With r2SCAN, we obtain for NaMoS2 in P-1, no. 2 a volume per atom of 17.3 A^3/atom.
With r2SCAN, we obtain for Ba4CrCoAs4 in P-1 a volume per atom of 30.3 A^3/atom.
Calculations on cubic perovskite caesium calcium fluoride in Pm-3m, no. 221 with r²SCAN0 yield a volume per atom of 18.3 A^3/atom.
Calculations on Cu<sub>2</sub>La<sub>2</sub>Pb in P4/mbm, no. 127 with PBE yield a volume per atom of 25.1 A^3/atom.
Calculations on TlO in R-3m with r²SCAN+rVV10 yield a volume per atom of 16.3 A^3/atom.
With PBE, we obtain for ReNi in P-6m2 a volume per atom of 13.1 A^3/atom.
Calculations on Ge<sub>2</sub>Si<sub>4</sub>V<sub>3</sub> in I4/mmm, no. 139 with r2SCAN yield a volume per atom of 13.2 A^3/atom.
Calculations on P<sub>2</sub>Re<sub>2</sub>Ta in Pmm2, no. 25 with PBE yield a volume per atom of 15.1 A^3/atom.